[r2SCAN meta-GGA] monoclinic HfO2 (P21/c), N on O's site next to N on O's site, charge +3, at a 3-fold site of O, C1 symmetry, atom: one of the defect's two N, with 1 N and 3 Hf as neighbours: largest eigenvalue of the on-site force-constant matrix (all other atoms held fixed) = 92.0 eV/Å², middle eigenvalue of the on-site force-constant matrix with all other atoms held fixed = 10.0 eV/Å², self-force constant along the softest principal axis with the rest of the lattice frozen = 5.00 eV/Å²
[r2SCAN meta-GGA] quartz (silica) (P3221), (V_{O}–C_{Si}) defect complex, charge +2, C1 symmetry, atom: the defect's C, with 3 O as neighbours (remark: further local modes may be missing): largest eigenvalue of the on-site force-constant matrix (all other atoms held fixed) = 76.0 eV/Å², middle eigenvalue of the on-site force-constant matrix with all other atoms held fixed = 71.4 eV/Å², self-force constant along the softest principal axis with the rest of the lattice frozen = 22.7 eV/Å²
[r2SCAN meta-GGA] diamond cubic silicon, N_{Si}, charge -1, C3v symmetry, atom: the defect's N, with 3 Si as neighbours: largest eigenvalue of the on-site force-constant matrix (all other atoms held fixed) = 19.8 eV/Å², middle eigenvalue of the on-site force-constant matrix with all other atoms held fixed = 19.2 eV/Å², self-force constant along the softest principal axis with the rest of the lattice frozen = 4.13 eV/Å²
[r2SCAN meta-GGA] 4H-silicon carbide, (H_{i}–C_{i}) defect complex, 4H polytype, charge +1, Cs symmetry, atom: the defect's C, with 1 H, 1 C and 2 Si as neighbours: largest eigenvalue of the on-site force-constant matrix (all other atoms held fixed) = 59.8 eV/Å², middle eigenvalue of the on-site force-constant matrix with all other atoms held fixed = 37.7 eV/Å², self-force constant along the softest principal axis with the rest of the lattice frozen = 24.7 eV/Å²